Computed values

formula & case & method & remark & log10 of the first-order rate constant for reaction of the adsorbed species, in s⁻¹, at 250 °C \\
\hline
2×1-reconstructed Si(100) with both atoms of each dimer terminated by one H apiece & reaction Si-H* + SiH3Cl → Si-SiH3* + HCl, at a gas pressure of 10 Pa, in a 1.18 nm² simulation cell & transition-state theory on optB88-vdW//r2SCAN+rVV10 & r2SCAN+rVV10 missed its lab check on sticking probabilities; with estimated vibrations & -3.7 \\